r2SCAN+rVV10 gives a bilayer with phosphorene on top of PbBi2Te4 a binding energy of 16.51 meV/Å², a spacing of 3.479 Å and an interface dipole of 0.045 eV.